DFT results

Task: estimate the transition-state theory on r2SCAN+rVV10 result for the reaction [C4H10O3P]H* + Hf(MeCp)2Me(OMe) → [C4H10O3P]Hf(MeCp)2(OMe)* + CH4 (Hf(MeCp)2Me(OMe) = methoxo(methyl)bis(methylcyclopentadienyl)hafnium) at a full inhibitor layer of butylphosphonic acid (bound by BuPO3H2 → PC4H10O3* + ½ H2; 5.7 per nm²), less one molecule per cell, on bare Ru(0001) (1.57 nm² cell, gas at 10 Pa) (remark: not checked against measurements; from a constrained structure, not a true saddle; the final products' energy is unknown; the reference layer relaxed to a lower form; with estimated vibrations).
Answer: log10 of the net rate per site in s⁻¹ at 150 °C, ignoring competing reactions -41.7, log10 of the net rate per site in s⁻¹ at 250 °C, ignoring competing reactions -34.6 and log10 of the net rate per site in s⁻¹ at 350 °C, ignoring competing reactions -29.7